DFT (PBEsol) gives SnS-structured SnS in the monolayer limit (at -4% biaxial strain, relaxed from a polar start) (remark: not checked against measurements; it has no polar well) a length of the armchair lattice vector of 3.924 Å, a zigzag-direction cell parameter of 3.883 Å, a vertical distance between the topmost and bottommost atoms of 3.16 Å, a polar displacement of the metal atoms along the armchair direction of 0.000 Å, a 2D normal stress along the armchair axis (tension positive, compression negative) of -1.53 N/m and a 2D membrane stress in the zigzag (ZZ) direction (+ tensile, − compressive) of -1.82 N/m.

ωB97M-V/SMD//B3LYP-D4 gives the third intermediate in the aqueous cleavage of the Si-O bond of Si(OSiH3)(OH)2-OSiH3 (a cluster model of SiO2) by water (3 further explicit waters, in pure water, associative path; at this point: adduct) a Si–O(leaving group) Wiberg bond index of 0.36, an intrinsic atomic orbital partial charge on the central silicon atom of 1.88 e and a leaving O atom charge (IAO) of -0.84 e.

LAK + Boltzmann transport with a constant mean free path gives Al3Ni (Pnma) (r2SCAN structure, axes c < a < b) (remark: not checked against measurements) a three-axis average of the transverse orbital MR at a field-mean free path product of 100 T nm of 2.5 %, a three-axis average of the transverse orbital MR at a field-mean free path product of 1000 T nm of 56 %, an orbital contribution to the longitudinal magnetoresistance at Bλ = 100 T nm, averaged over x, y and z of 1.6 % and an orbital contribution to the longitudinal magnetoresistance at Bλ = 1000 T nm, averaged over x, y and z of 25 %.

rev-vdW-DF2 predicts that Pd_4 cluster on the clean m-HfO2(-111) surface (unreacted with the surface) (remark: the same calculation in r2SCAN+rVV10 missed its lab check) has an energy of the heaped or upright form less the flat-lying form of -0.45 eV.

r2SCAN+rVV10 predicts that polar orthorhombic (Pca21) Hf0.5Zr0.5O2 with Lu on 6.25% of the cation sites and Ta on 6.25% of the cation sites (stress-free, one quasi-random Hf14Zr14Lu2Ta2O64 cell) has a Born effective charge Z* of Lu (average) of 3.91 e, a Born effective charge Z* of Hf (average) of 5.26 e, a Born effective charge Z* of Zr (average) of 5.34 e, a Born effective charge Z* of Ta (average) of 6.24 e and a Born effective charge Z* of O (average) of -2.64 e.

LAK with a full core hole on r2SCAN geometries gives an O atom (neighbours Ga at 1.79 Å (which has 4 O), In at 2.02 Å (5 O)) in InGaZnO4 in the amorphous phase (defect-free, quenched sample 8, 1 eV broadening, energy scale calibrated to ZnO's measured peak) (remark: not checked against measurements; a learned potential made the glass) an oxygen K-edge photoabsorption cross section at peak 1 of 3 of 0.82 Mb, a X-ray absorption cross-section σ at the 2nd of 3 O K-edge peaks of 0.99 Mb and an O K-edge absorption cross section at the 3rd of 3 peaks of 0.46 Mb.

DFT-LDA gives the polar Pca2₁ phase of HfO2 with 6.25 cat.% Ca and compensating vacancies on 3.12% of O sites ((111) film at -2% biaxial strain, one quasi-random Hf30Ca2O62 cell) (remark: not checked against measurements) a mean static k value at fixed strain of 20.2, a clamped out-of-plane dielectric constant of the film (static) of 21.8, a mean optical dielectric constant of 5.04, an εaa(0) at fixed strain, a being the long axis of 18.0, an ε22^S (static) of 20.7 and a polar-axis (c) static dielectric constant, strain-clamped of 21.9.

scalar-relativistic r2SCAN gives a pair of neutral C and Sr atoms in vacuum (lowest electronic state found, classical scattering by the repulsive part of the potential, by centre-of-mass energy) (remark: not checked against measurements) a diffusion cross section at 100 eV of 2.52 Å², a diffusion cross section at 300 eV of 1.45 Å², a diffusion cross section at 1000 eV of 0.655 Å² and a diffusion cross section at 3000 eV of 0.280 Å².

r2SCAN+rVV10 predicts that one NH3 molecule in amorphous SiCN:H dielectric whose H atomic fraction is 21% (represented by Si46N32C26H28) (at one cell's lowest site, centred 1.89 Å from the nearest atom of the undisturbed glass, closest contact H to H 1.30 Å, at rest) (remark: the glass is a bond-switching model; bonds of the glass change; for the intact gas, which may also react with the glass) has a molecular Bader charge of -0.08 e, a maximum intramolecular bond length d_max of 1.069 Å, a largest shift in position of a host atom of 0.80 Å and a ΔE_strain of the amorphous host of 2.11 eV.

optB88-vdW//r2SCAN+rVV10 gives an inhibitor layer of ethanethiol (bound by EtSH + OH* → C2H5S* + H2O) on amorphous Al2O3 with 7.2 OH/nm² (1.11 nm² cell) (remark: r2SCAN+rVV10 missed its lab check on layers' densities and losses; one patch of a glass that a learned potential made; the full layer is unfavourable at 200 °C and 100 Pa; the slab has a lower form) a saturation packing density, limited by available sites or by a loss of over 0.5 eV in energy gain relative to the first molecule of 4.5 molecules per nm².

r2SCAN+rVV10 gives rock-salt GaN co-doped with 12.5 at.% Zn and 4.17 at.% Mo (cation basis) (stress-free, one quasi-random Ga40Zn6Mo2N48 cell) (remark: the same calculation in HSE06 missed its lab check) a computed band gap (counting any defect levels) of 1.17 eV.

ωB97M-V//PBE0-D3(BJ) gives the gas-phase reaction BCl2(OiPr) → BCl2(OH) + propene (remark: not checked against measurements) an enthalpy of activation at 298 K (one step) of 226.7 kJ mol⁻¹, a GTS − G_reactants at 298 K and 1 bar, single step of 223 kJ mol⁻¹, a GTS − G_reactants at 500 K and 1 bar, single step of 222 kJ mol⁻¹ and a GTS − G_reactants at 700 K and 1 bar, single step of 220 kJ mol⁻¹.